| crystal | symmetry | system | theory | remark | result |
|---|---|---|---|---|---|
| NiZnAl4 | Fddd | Fe substituting for Al, 1 in 16 | DFT-HSE06 | - | D(E) averaged from about 0.4 eV below to about 0.4 eV above EF 0.280 states/eV per atom; spin polarisation in the vicinity of the Fermi level -3.51 %; total spin magnetic moment of the cell 3.245 μ_B; maximum spin magnetic moment on a single atom 3.421 μ_B |
| HgGeTe | P3m1 | Ga substituting for Hg, 16.7% Ga doping | HSEsol | - | D(E) averaged from about 0.4 eV below to about 0.4 eV above EF 0.277 states/eV per atom |
| MgPtSi | Pnma | Al substituting for Si, 1 of 16 replaced | DFT-r2SCAN | - | D(E) averaged from about 0.4 eV below to about 0.4 eV above EF 0.273 states/eV per atom |
| NiAs-type titanium monoselenide | - | Ru substituting for Ti, 1 of 18 replaced | r2SCAN-L | - | D(E) averaged from about 0.4 eV below to about 0.4 eV above EF 0.807 states/eV per atom |
| Zr2Ir6B | P4/mmm | - | DFT-HSE06 | - | D(E) averaged from about 0.4 eV below to about 0.4 eV above EF 0.291 states/eV per atom |
| HfSnS3Te | P3m1 | Cl substituting for S (site 1 of 3), 1 in 12 | optB88-vdW | - | D(E) averaged from about 0.4 eV below to about 0.4 eV above EF 0.425 states/eV per atom |
| W4C3 | R-3m | neutral W interstitial, 28-site supercell | rev-vdW-DF2 | - | D(E) averaged from about 0.4 eV below to about 0.4 eV above EF 0.443 states/eV per atom |
| Zr4GaSi | I422 | - | DFT (LDA) | - | D(E) averaged from about 0.4 eV below to about 0.4 eV above EF 0.879 states/eV per atom |
| Pd5SnP | P4/mmm | - | OFR2 | - | D(E) averaged from about 0.4 eV below to about 0.4 eV above EF 0.414 states/eV per atom |
| In3PAs2 | P-3m1 | - | rMS-RPBEl | - | D(E) averaged from about 0.4 eV below to about 0.4 eV above EF 0.448 states/eV per atom |
| Ta5TiC5Si | Cm | neutral H in an interstitial position, 36-site supercell | DFT-PBEsol | - | D(E) averaged from about 0.4 eV below to about 0.4 eV above EF 0.321 states/eV per atom |
| IrPd3In4 | P4/mmm | - | DFT-r2SCAN | - | D(E) averaged from about 0.4 eV below to about 0.4 eV above EF 0.309 states/eV per atom |
| TiTaRu4Al2 | P4/mmm | neutral Al vacancy (site 2 of 2), 32-site supercell | DFT-r2SCAN | - | D(E) averaged from about 0.4 eV below to about 0.4 eV above EF 0.675 states/eV per atom |
| Y4Zn3Al | Pmmm | neutral Al vacancy, 32-site supercell | HSEsol | - | D(E) averaged from about 0.4 eV below to about 0.4 eV above EF 0.650 states/eV per atom |
| CaPd2GeSi | P4/nmm | - | DFT-PBEsol | - | D(E) averaged from about 0.4 eV below to about 0.4 eV above EF 0.476 states/eV per atom |
| 6R-tantalum disulfide | - | Ti substituting for Ta (site 1 of 2), 1 of 8 replaced | r2SCAN+D3(BJ) | doubtful: the cells may differ in a second way, such as a distortion that only some of them made, so their differences needn't come from the stated change | D(E) averaged from about 0.4 eV below to about 0.4 eV above EF 0.465 states/eV per atom |
| TaW8 | I4/mmm | - | DFT (LDA) | doubtful | D(E) averaged from about 0.4 eV below to about 0.4 eV above EF 0.469 states/eV per atom |
| Hf3Zn2In | P4/mmm | - | vdW-DF2 | - | D(E) averaged from about 0.4 eV below to about 0.4 eV above EF 0.871 states/eV per atom |
| Zr6CuGaGe | P-6 | - | vdW-DF2 | - | D(E) averaged from about 0.4 eV below to about 0.4 eV above EF 1.237 states/eV per atom; formation energy referenced to the P-62m phases of Zr6CuGa2 and Zr6CuGe2 0.861 meV/atom |
| La2CuZn4Ga3 | C222 | Ag substituting for Zn (site 3 of 3), 1 of 12 replaced | DFT-r2SCAN | - | D(E) averaged from about 0.4 eV below to about 0.4 eV above EF 0.420 states/eV per atom |
| Ta3MoAsP3 | Amm2 | vanadium substituting for Mo, 16.7% V doping | DFT-r2SCAN | - | D(E) averaged from about 0.4 eV below to about 0.4 eV above EF 0.311 states/eV per atom |
| YZn3 | Pnma | - | DFT-PBEsol | - | D(E) averaged from about 0.4 eV below to about 0.4 eV above EF 0.473 states/eV per atom |
| FeCoPtNi5 | P4/mmm | neutral Fe vacancy, 32-atom cell | DFT-r2SCAN | - | D(E) averaged from about 0.4 eV below to about 0.4 eV above EF 0.910 states/eV per atom; spin polarisation in the vicinity of the Fermi level -68.14 %; total spin magnetic moment of the cell 32.78 μ_B; maximum spin magnetic moment on a single atom 3.080 μ_B |
| Hf2NbWC3 | P-1 | - | DFT (LDA) | - | D(E) averaged from about 0.4 eV below to about 0.4 eV above EF 0.358 states/eV per atom |
| Ta2CrS5Se | Cm | Bi substituting for Se, 1 of 4 replaced | DFT-r2SCAN | - | D(E) averaged from about 0.4 eV below to about 0.4 eV above EF 0.288 states/eV per atom; total spin magnetic moment of the cell 7.01 μ_B; maximum spin magnetic moment on a single atom 2.483 μ_B |
| ordered W0.5Mo0.5Ni | P4/mmm | - | HSEsol | - | D(E) averaged from about 0.4 eV below to about 0.4 eV above EF 0.660 states/eV per atom |
| Pd6HfGe4 | P-6m2 | - | DFT-PBEsol | - | D(E) averaged from about 0.4 eV below to about 0.4 eV above EF 0.364 states/eV per atom |
| Fe3Ir | R-3m | Au substituting for Ir, 1 of 8 replaced | WC | - | D(E) averaged from about 0.4 eV below to about 0.4 eV above EF 0.910 states/eV per atom; spin polarisation in the vicinity of the Fermi level -6.60 %; total spin magnetic moment of the cell 65.75 μ_B; maximum spin magnetic moment on a single atom 2.546 μ_B |
| Sr3Ag3Zn7Ga | P-1 | pair arrangement: intermediate | HSE12s | - | D(E) averaged from about 0.4 eV below to about 0.4 eV above EF 0.386 states/eV per atom |
| ordered Ba0.25Ca0.75Pd2 | P3m1 | neutral Pd vacancy (site 1 of 4), 36-site supercell | DFT-r2SCAN | - | D(E) averaged from about 0.4 eV below to about 0.4 eV above EF 0.345 states/eV per atom |
| Nb2Cr | I4/mmm | neutral H interstitial, 27-atom cell | SOGGA | - | D(E) averaged from about 0.4 eV below to about 0.4 eV above EF 1.036 states/eV per atom |
| CaMgScIn | F-43m | Y substituting for Sc, 1 of 8 replaced | DFT-PBEsol | - | D(E) averaged from about 0.4 eV below to about 0.4 eV above EF 0.677 states/eV per atom |